Ca2Au6In3 (Cmmm)
functional: r²SCAN
free-carrier plasma energy without interband screening: 5.71 eV
lowest unscreened intraband plasma energy over electric-field directions: 5.43 eV
lowest plasmon energy ħω_pl: 10.74 eV
LSPR quality factor −ε′/ε″ (λ = 633 nm): 1.3
α_s (opaque sample): 24 %
fraction of daylight transmitted by a 10-nm-thick film: 29 %

Y4RuRh (I41/amd), 99Ru Mössbauer spectrum
functional: r²SCAN
chemical isomer shift of Ru relative to ruthenium metal: 0.35 mm/s
Ru quadrupole interaction eQV_zz: -0.02 mm/s
electric field gradient V_zz at Ru: -0.31 ×10²¹ V/m²
Ru quadrupolar asymmetry parameter η_Q: 0.00